We ran HSE06 on Tiᵢ in zinc telluride (remark: a lower state may be missing; this method missed its lab check on levels) and found that its zero-phonon line (ZPL) for electron capture at q = +2 is 1.43 eV, its E_rel (e⁻ capture at q = +2) is 0.14 eV, its average phonon energy ⟨ħω⟩ for electron trapping at a defect of charge +2 is 21 meV, its S (Huang–Rhys, lower bound) for e⁻ capture at q = +2 is 6.9, its classical barrier for nonradiative electron capture in the +2 charge state is 2.87 eV and its emission peak energy for radiative electron capture in charge state +2 is 1.28 eV.
We ran DD-RSH-CAM on Ta on Si's site in beta-Si3N4 (P63/m) (remark: this method missed its lab check on levels) and found that its zero-phonon line energy E_ZPL for capture of a hole by the defect with charge 0 is 3.66 eV, its Franck-Condon shift d_FC for capture of a hole by a center of charge 0 is 0.76 eV, its average phonon energy for hole capture in charge state 0 is 107 meV, its S (Huang–Rhys, lower bound) for h⁺ capture at q = 0 is 7.1, its classical activation energy for non-radiative capture of a hole by the defect with charge 0 is 2.77 eV and its photoluminescence peak energy for radiative recombination of a valence-band hole with the defect in charge state 0 is 2.90 eV.
We ran DD-RSH-CAM on Pd on Mg's site in MgO (Fm-3m) and found that its zero-phonon line (ZPL) for electron capture at q = +1 is 5.48 eV, its E_rel (e⁻ capture at q = +1) is 1.77 eV, its average phonon energy ⟨ħω⟩ for electron trapping at a defect of charge +1 is 80 meV, its S (Huang–Rhys, lower bound) for e⁻ capture at q = +1 is 22.3, its classical barrier for nonradiative electron capture in the +1 charge state is 1.94 eV and its emission peak energy for radiative electron capture in charge state +1 is 3.71 eV.
We ran DD-RSH-CAM on Wᵢ in molybdenite (molybdenum(IV) sulfide) (P6₃/mmc, no. 194) (remark: a lower state may be missing; a charge may not be stable; this method missed its lab check on levels) and found that its zero-phonon line energy E_ZPL for capture of a hole by the defect with charge +1 is 0.75 eV, its Franck-Condon shift d_FC for capture of a hole by a center of charge +1 is 0.05 eV, its photoluminescence peak energy for radiative recombination of a valence-band hole with the defect in charge state +1 is 0.70 eV and its photoluminescence linewidth at 300 K for recombination of a valence-band hole with the defect in charge state +1 is 0.12 eV.
When interstitial C in zinc-blende GaP (F-43m) is calculated with r2SCAN with HSE06 band edges (remark: a lower state may be missing), the zero-phonon line (ZPL) for electron capture at q = +1 is 1.32 eV, the E_rel (e⁻ capture at q = +1) is 0.79 eV and the photoluminescence linewidth at 300 K for recombination of a conduction-band electron with the defect in charge state +1 is 0.48 eV.
We ran DD-RSH-CAM on Cu on Ba's site in tetragonal BaTiO3 (P4mm) (remark: the perfect host is probably unstable at 0 K; this method missed its lab check on levels) and found that its zero-phonon line (ZPL) for electron capture at q = +1 is 3.60 eV, its E_rel (e⁻ capture at q = +1) is 1.08 eV, its average phonon energy ⟨ħω⟩ for electron trapping at a defect of charge +1 is 75 meV, its S (Huang–Rhys, lower bound) for e⁻ capture at q = +1 is 14.4, its classical barrier for nonradiative electron capture in the +1 charge state is 1.47 eV and its emission peak energy for radiative electron capture in charge state +1 is 2.52 eV.
When Pd_Zr in monoclinic zirconium oxide (P2₁/c, no. 14) is calculated with DD-RSH-CAM, the zero-phonon line (ZPL) for electron capture at q = -1 is 3.36 eV, the E_rel (e⁻ capture at q = -1) is 1.90 eV, the average phonon energy ⟨ħω⟩ for electron trapping at a defect of charge -1 is 48 meV, the classical barrier for nonradiative electron capture in the -1 charge state is 0.28 eV, the emission peak energy for radiative electron capture in charge state -1 is 1.47 eV and the photoluminescence linewidth at 300 K for recombination of a conduction-band electron with the defect in charge state -1 is 0.83 eV.
We ran DD-RSH-CAM on Mo_C in 4H-silicon carbide (on the 2b site with 4 Si neighbours at a mean 1.88 Å) and found that its zero-phonon line energy E_ZPL for capture of a hole by the defect with charge 0 is 1.84 eV, its Franck-Condon shift d_FC for capture of a hole by a center of charge 0 is 0.31 eV, its average phonon energy for hole capture in charge state 0 is 73 meV, its S (Huang–Rhys, lower bound) for h⁺ capture at q = 0 is 4.2, its classical activation energy for non-radiative capture of a hole by the defect with charge 0 is 1.91 eV and its photoluminescence peak energy for radiative recombination of a valence-band hole with the defect in charge state 0 is 1.53 eV.
When Ti_Sn in rutile stannic oxide (P4₂/mnm, no. 136) is calculated with r2SCAN with HSE06 band edges + a polaron self-interaction correction (remark: this method missed its lab check on levels), the zero-phonon line (ZPL) for electron capture at q = +1 is 2.51 eV, the E_rel (e⁻ capture at q = +1) is 1.01 eV, the average phonon energy ⟨ħω⟩ for electron trapping at a defect of charge +1 is 53 meV, the S (Huang–Rhys, lower bound) for e⁻ capture at q = +1 is 19.0, the classical barrier for nonradiative electron capture in the +1 charge state is 0.56 eV and the photoluminescence linewidth at 300 K for recombination of a conduction-band electron with the defect in charge state +1 is 0.62 eV.
When B on S's site in 2H-WS2 (P63/mmc) is calculated with DD-RSH-CAM (remark: not converged with the cell's size), the zero-phonon line (ZPL) for electron capture at q = 0 is 1.40 eV, the E_rel (e⁻ capture at q = 0) is 0.05 eV, the emission peak energy for radiative electron capture in charge state 0 is 1.35 eV and the photoluminescence linewidth at 300 K for recombination of a conduction-band electron with the defect in charge state 0 is 0.12 eV.
We ran HSE06 on N_O in wurtzite beryllia (P6₃mc, no. 186) (remark: not checked against measurements) and found that its zero-phonon line (ZPL) for electron capture at q = 0 is 6.88 eV, its E_rel (e⁻ capture at q = 0) is 1.71 eV, its average phonon energy ⟨ħω⟩ for electron trapping at a defect of charge 0 is 104 meV, its S (Huang–Rhys, lower bound) for e⁻ capture at q = 0 is 16.3, its classical barrier for nonradiative electron capture in the 0 charge state is 3.93 eV and its emission peak energy for radiative electron capture in charge state 0 is 5.18 eV.
We ran r2SCAN with HSE06 band edges on Arᵢ in aluminum nitride (remark: the carriers may be the host's own; a lower state may be missing; not converged with the cell's size) and found that its zero-phonon line (ZPL) for electron capture at q = +1 is 3.74 eV, its E_rel (e⁻ capture at q = +1) is 1.01 eV, its average phonon energy ⟨ħω⟩ for electron trapping at a defect of charge +1 is 86 meV, its S (Huang–Rhys, lower bound) for e⁻ capture at q = +1 is 11.7, its classical barrier for nonradiative electron capture in the +1 charge state is 1.86 eV and its photoluminescence linewidth at 300 K for recombination of a conduction-band electron with the defect in charge state +1 is 0.72 eV.
When Mo_In in indium(III) phosphide is calculated with HSE06, the zero-phonon line energy E_ZPL for capture of a hole by the defect with charge 0 is 1.01 eV, the Franck-Condon shift d_FC for capture of a hole by a center of charge 0 is 0.13 eV, the photoluminescence peak energy for radiative recombination of a valence-band hole with the defect in charge state 0 is 0.88 eV and the photoluminescence linewidth at 300 K for recombination of a valence-band hole with the defect in charge state 0 is 0.19 eV.
We ran r2SCAN+rVV10 with HSE06 band edges on Cl_N in hexagonal boron nitride (remark: a charge may not be stable) and found that its zero-phonon line (ZPL) for electron capture at q = +1 is 3.40 eV, its E_rel (e⁻ capture at q = +1) is 1.60 eV, its average phonon energy ⟨ħω⟩ for electron trapping at a defect of charge +1 is 61 meV, its S (Huang–Rhys, lower bound) for e⁻ capture at q = +1 is 26.3, its classical barrier for nonradiative electron capture in the +1 charge state is 0.50 eV and its photoluminescence linewidth at 300 K for recombination of a conduction-band electron with the defect in charge state +1 is 0.81 eV.
We ran r2SCAN+rVV10 with HSE06 band edges on Znᵢ in arsenic(III) selenide (C2/m, no. 12) (remark: a lower state may be missing; this method missed its lab check on levels) and found that its zero-phonon line energy E_ZPL for capture of a hole by the defect with charge +1 is 0.62 eV and its Franck-Condon shift d_FC for capture of a hole by a center of charge +1 is 0.54 eV.
When Ce_Zn in indium gallium zinc oxide (R3m, no. 160) is calculated with DD-RSH-CAM (remark: not checked against measurements), the zero-phonon line energy E_ZPL for capture of a hole by the defect with charge +1 is 3.34 eV, the Franck-Condon shift d_FC for capture of a hole by a center of charge +1 is 1.31 eV, the average phonon energy for hole capture in charge state +1 is 72 meV, the S (Huang–Rhys, lower bound) for h⁺ capture at q = +1 is 18.3, the classical activation energy for non-radiative capture of a hole by the defect with charge +1 is 0.79 eV and the photoluminescence peak energy for radiative recombination of a valence-band hole with the defect in charge state +1 is 2.03 eV.